{"formula": "Si-O cleavage by aqueous HF/HCl in a Si(OSiH₃)₂(OH)-OSiH₃ cluster representing SiO₂", "case": "3 extra explicit H2O, [preassociated etchant] = 1 M, associative mechanism", "xc": "r2SCAN-D4/SMD//B3LYP-D4", "remark": "this method missed its lab check", "ΔG(IM2) relative to isolated reactants (adduct, T = 25 °C) [kJ/mol]": 48.9, "G_rel of the 3rd TS (H transfer, T = 25 °C, zero at separated reactants) [kJ/mol]": 46.7}